{"compound": "molybdenum boride MoB3", "space_group": "R-3m", "system": "(10-14) slab", "method": "GGA-PBEsol", "electron work function [eV]": 4.9}
{"compound": "GeSb2Se4", "space_group": "R-3m", "method": "vdW-DF-cx", "volume [A^3/atom]": 25}
{"compound": "nickel titanium vanadium oxide NiTi4V7O28", "space_group": "R3", "method": "r²SCAN", "remark": "the magnetic order is undecided", "largest site-resolved magnetic moment [μ_B]": 2.02, "saturation magnetic polarisation J_s [T]": 0.09, "energy by which FM order is favored over the best competing order [meV per magnetic atom]": 0.0}
{"compound": "Y2NiAlGe5", "space_group": "Amm2", "system": "(113) surface, no spin", "method": "r²SCAN", "surface energy γ [J m-2]": 1.1}
{"compound": "lithium strontium cobalt oxide Li2SrCoO4", "space_group": "I-42m", "system": "(001) slab", "method": "r²SCAN", "surface energy γ [J m-2]": 0.9}
{"compound": "Sr11Ag4In9 intermetallic", "space_group": "Cmmm", "method": "r²SCAN", "volume [A^3/atom]": 31}
{"compound": "dysprosium palladium germanide Dy2Pd2Ge3", "space_group": "Cmcm", "method": "r²SCAN", "G [GPa]": 64, "E [GPa]": 162}
{"compound": "potassium tantalum oxide K2Ta4O11", "space_group": "R-3c", "method": "r²SCAN", "calculated band gap [eV]": 3.9}